DFT (PBEsol) run on palladium aluminum antimonide (Pd8Al2Sb) (space group No. 12) finished: bulk elastic modulus = 166 GPa
PET-OMat-S (machine-learned potential) run on intermetallic Ta12OsRu3 (space group No. 139) finished: bulk elastic modulus = 223 GPa
DFT (PBEsol) run on iridium cobalt germanide (IrCoGe2) (space group No. 123) finished: bulk elastic modulus = 198 GPa
r2SCAN meta-GGA run on intermetallic Sc3NiZn2 (space group No. 10) finished: bulk elastic modulus = 91 GPa
DFT (PBEsol) run on ordered ZnTa1.5Nb0.5N4 (space group No. 166) finished: bulk elastic modulus = 220 GPa
DFT (PBEsol) run on intermetallic CrMnAl (space group No. 107) finished: bulk elastic modulus = 214 GPa
r2SCAN meta-GGA run on vanadium boride (VB3) (space group No. 12) finished: bulk elastic modulus = 275 GPa
PET-OMat-S (machine-learned potential) run on CoPtF6 (space group P-31c) finished: bulk elastic modulus = 46 GPa
r2SCAN meta-GGA run on intermetallic Y2ScNiZn2 (space group No. 10) finished: bulk elastic modulus = 76 GPa
PET-OMat-S (machine-learned potential) run on zirconium niobium carbide (Zr5NbC6) (space group No. 12) finished: bulk elastic modulus = 231 GPa
r2SCAN meta-GGA run on ordered Ta0.5Nb0.5P2 (space group No. 1) finished: bulk elastic modulus = 166 GPa
vdW-DF-C09 run on Na2CdCl4 (space group Cmmm) finished: bulk elastic modulus = 20 GPa
DFT (PBEsol) run on Al3N2P (space group No. 36) finished: bulk elastic modulus = 152 GPa
DFT (PBEsol) run on ordered FeCoPd2As0.5P1.5 (space group No. 42) finished: bulk elastic modulus = 203 GPa
DFT (PBEsol) run on KHSe3 (space group No. 2) finished: bulk elastic modulus = 15 GPa
DFT (PBEsol) run on calcium lead bromide (Ca2PbBr6) (space group No. 162) finished: bulk elastic modulus = 27 GPa